| formula | symmetry | functional | remark | result |
|---|---|---|---|---|
| MgMnTe2 | P-4m2 | Boltzmann equation in r2SCAN | without scattering by spins | κL anisotropy (max/min) at 300 K from the r²SCAN phonon BTE 1.07; lattice thermal conductivity along the least conductive direction at 300 K (BTE, r2SCAN) 12.23 W/mK; r2SCAN direction-averaged lattice thermal conductivity κL at 300 K 12.5 W/mK |
| LiLuTeS | P3m1 | Boltzmann equation in r2SCAN | - | κL anisotropy (max/min) at 300 K from the r²SCAN phonon BTE 3.27; lattice thermal conductivity along the least conductive direction at 300 K (BTE, r2SCAN) 3.59 W/mK; average frequency-normalised phonon broadening at 300 K at the r2SCAN level 1.2 %; average κL at 300 K (BTE, r2SCAN) 9.02 W/mK |
| LiBa2AlSi2 | Ibam | Boltzmann equation in r2SCAN+rVV10 | without scattering by electrons; metallic, and in good metals electrons carry most of the heat; the lattice part leaves out scattering by electrons, so may be too high | κL anisotropy (max/min) at 300 K from the r²SCAN phonon BTE 2.01; lattice thermal conductivity along the least conductive direction at 300 K (BTE, r2SCAN) 2.43 W/mK; average lattice thermal conductivity at 300 K (r2SCAN+rVV10) 3.93 W/mK |
| YMnGaO5 | Pbam | Boltzmann equation in r2SCAN | without scattering by spins | κL anisotropy (max/min) at 300 K from the r²SCAN phonon BTE 1.59; lattice thermal conductivity along the least conductive direction at 300 K (BTE, r2SCAN) 8.50 W/mK; average κL at 300 K (BTE, r2SCAN) 11.01 W/mK |
| HoFeO3 perovskite | - | Boltzmann equation in r2SCAN | without scattering by spins | κL anisotropy (max/min) at 300 K from the r²SCAN phonon BTE 1.11; lattice thermal conductivity along the least conductive direction at 300 K (BTE, r2SCAN) 4.59 W/mK; average κL at 300 K (BTE, r2SCAN) 4.86 W/mK; average lattice thermal conductivity at 300 K for a grain size of 20 nm (r2SCAN) 2.37 W/mK |
| BaMn2Bi2 | P-3m1 | Boltzmann equation in r2SCAN | without scattering by spins | κL anisotropy (max/min) at 300 K from the r²SCAN phonon BTE 1.17; lattice thermal conductivity along the least conductive direction at 300 K (BTE, r2SCAN) 4.18 W/mK; r2SCAN direction-averaged lattice thermal conductivity κL at 300 K 4.65 W/mK |
| Mn2ScO6 | P-31m | Boltzmann equation in r2SCAN | without scattering by electrons or spins; metallic, and in good metals electrons carry most of the heat; the lattice part leaves out scattering by electrons, so may be too high | κL anisotropy (max/min) at 300 K from the r²SCAN phonon BTE 1.63; lattice thermal conductivity along the least conductive direction at 300 K (BTE, r2SCAN) 7.05 W/mK; average κL at 300 K (BTE, r2SCAN) 10.02 W/mK |
| pyrochlore Y2Mn2O7 | - | Boltzmann equation in r2SCAN | without scattering by spins | κL anisotropy (max/min) at 300 K from the r²SCAN phonon BTE 1.00; lattice thermal conductivity along the least conductive direction at 300 K (BTE, r2SCAN) 5.23 W/mK; r2SCAN direction-averaged lattice thermal conductivity κL at 300 K 5.23 W/mK |
| CeZr7O16 | P-4m2 | Boltzmann equation in r2SCAN | - | κL anisotropy (max/min) at 300 K from the r²SCAN phonon BTE 1.06; lattice thermal conductivity along the least conductive direction at 300 K (BTE, r2SCAN) 2.72 W/mK; average phonon linewidth-to-frequency ratio at 300 K from the Boltzmann transport equation with r2SCAN 6.28 %; r2SCAN direction-averaged lattice thermal conductivity κL at 300 K 2.82 W/mK |
| ZnSiBi2 | I-42d | Boltzmann equation in r2SCAN+rVV10 | without scattering by electrons; metallic, and in good metals electrons carry most of the heat; the lattice part leaves out scattering by electrons, so may be too high | κL anisotropy (max/min) at 300 K from the r²SCAN phonon BTE 1.07; lattice thermal conductivity along the least conductive direction at 300 K (BTE, r2SCAN) 8.23 W/mK; average κL at 300 K (BTE, r2SCAN) 8.62 W/mK |
| ordered CdTe0.5S0.5 | R3m | Boltzmann equation in r2SCAN+rVV10 | - | κL anisotropy (max/min) at 300 K from the r²SCAN phonon BTE 1.15; lattice thermal conductivity along the least conductive direction at 300 K (BTE, r2SCAN) 3.24 W/mK; mode-averaged phonon linewidth normalized by frequency at 300 K in r2SCAN with van der Waals corrections 2.4 %; average κL at 300 K (BTE, r2SCAN) 3.56 W/mK |
| CeOs4B4 | P4_2/n | Boltzmann equation in r2SCAN | without scattering by electrons or spins | κL anisotropy (max/min) at 300 K from the r²SCAN phonon BTE 1.96; lattice thermal conductivity along the least conductive direction at 300 K (BTE, r2SCAN) 12.12 W/mK; r2SCAN direction-averaged lattice thermal conductivity κL at 300 K 16.01 W/mK |
| Ca5VO6 | C2/m | Boltzmann equation in r2SCAN | without scattering by spins | κL anisotropy (max/min) at 300 K from the r²SCAN phonon BTE 1.16; lowest directional κL at 300 K (r2SCAN) 16.04 W/mK; average κL at 300 K (BTE, r2SCAN) 17.13 W/mK |
| Cu6ZnFe2Si3S12 | I-4 | Boltzmann equation in r2SCAN | without scattering by spins | κL anisotropy (max/min) at 300 K from the r²SCAN phonon BTE 1.03; lattice thermal conductivity along the least conductive direction at 300 K (BTE, r2SCAN) 5.67 W/mK; r2SCAN direction-averaged lattice thermal conductivity κL at 300 K 5.72 W/mK |
| SrCa2O3 | P-3m1 | Boltzmann equation in r2SCAN | - | κL anisotropy (max/min) at 300 K from the r²SCAN phonon BTE 1.15; lattice thermal conductivity along the least conductive direction at 300 K (BTE, r2SCAN) 8.28 W/mK; average frequency-normalised phonon broadening at 300 K at the r2SCAN level 2.1 %; average κL at 300 K (BTE, r2SCAN) 9.11 W/mK |
| InGeTe | R-3m | Boltzmann equation in r2SCAN+rVV10 | without scattering by electrons | κL anisotropy (max/min) at 300 K from the r²SCAN phonon BTE 7.85; minimum over directions of the lattice thermal conductivity (LTC) at 300 K using r²SCAN with a dispersion correction 1.70 W/mK; average κL at 300 K (BTE, r2SCAN) 9.48 W/mK |
| Mo3Te3Br | R-3 | Boltzmann equation in r2SCAN+rVV10 | without scattering by electrons; metallic, and in good metals electrons carry most of the heat; the lattice part leaves out scattering by electrons, so may be too high | κL anisotropy (max/min) at 300 K from the r²SCAN phonon BTE 1.10; lattice thermal conductivity along the least conductive direction at 300 K (BTE, r2SCAN) 4.81 W/mK; average κL at 300 K (BTE, r2SCAN) 5.12 W/mK; orientationally averaged lattice contribution to the thermal conductivity for a crystallite size of 20 nm at 300 K (vdW-corrected r2SCAN) 1.05 W/mK |
| Mo3N2 | R-3m | Boltzmann equation in r2SCAN | without scattering by electrons; metallic, and in good metals electrons carry most of the heat; the lattice part leaves out scattering by electrons, so may be too high | κL anisotropy (max/min) at 300 K from the r²SCAN phonon BTE 1.48; lattice thermal conductivity along the least conductive direction at 300 K (BTE, r2SCAN) 17.41 W/mK; r2SCAN direction-averaged lattice thermal conductivity κL at 300 K 23.01 W/mK |
| Y2FeSbO7 | Imma | Boltzmann equation in r2SCAN | without scattering by spins | κL anisotropy (max/min) at 300 K from the r²SCAN phonon BTE 1.17; lattice thermal conductivity along the least conductive direction at 300 K (BTE, r2SCAN) 1.99 W/mK; r2SCAN direction-averaged lattice thermal conductivity κL at 300 K 2.19 W/mK |
| SrZn2As2 | P-3m1 | Boltzmann equation in r2SCAN | - | κL anisotropy (max/min) at 300 K from the r²SCAN phonon BTE 1.78; lattice thermal conductivity along the least conductive direction at 300 K (BTE, r2SCAN) 3.29 W/mK; average frequency-normalised phonon broadening at 300 K at the r2SCAN level 2.1 %; average κL at 300 K (BTE, r2SCAN) 5.01 W/mK |
| MgCr2S4 | Fd-3m | Boltzmann equation in r2SCAN | without scattering by spins | κL anisotropy (max/min) at 300 K from the r²SCAN phonon BTE 1.00; lattice thermal conductivity along the least conductive direction at 300 K (BTE, r2SCAN) 20.89 W/mK; r2SCAN direction-averaged lattice thermal conductivity κL at 300 K 20.89 W/mK |
| Li2PdO3 | C2/m | Boltzmann equation in r2SCAN | - | κL anisotropy (max/min) at 300 K from the r²SCAN phonon BTE 1.79; lattice thermal conductivity along the least conductive direction at 300 K (BTE, r2SCAN) 4.19 W/mK; average phonon linewidth-to-frequency ratio at 300 K from the Boltzmann transport equation with r2SCAN 3.67 %; average κL at 300 K (BTE, r2SCAN) 6.09 W/mK; average lattice thermal conductivity at 300 K for a grain size of 20 nm (r2SCAN) 3.16 W/mK |
| Mg2CdS3 | Cc | Boltzmann equation in r2SCAN+rVV10 | - | κL anisotropy (max/min) at 300 K from the r²SCAN phonon BTE 1.24; lattice thermal conductivity along the least conductive direction at 300 K (BTE, r2SCAN) 6.67 W/mK; average phonon linewidth-to-frequency ratio at 300 K from the Boltzmann transport equation with r2SCAN 1.20 %; average lattice thermal conductivity at 300 K (r2SCAN+rVV10) 7.46 W/mK |
| BiMg2FeO6 | R3 | Boltzmann equation in r2SCAN | without scattering by spins | κL anisotropy (max/min) at 300 K from the r²SCAN phonon BTE 1.07; lattice thermal conductivity along the least conductive direction at 300 K (BTE, r2SCAN) 7.80 W/mK; r2SCAN direction-averaged lattice thermal conductivity κL at 300 K 7.99 W/mK |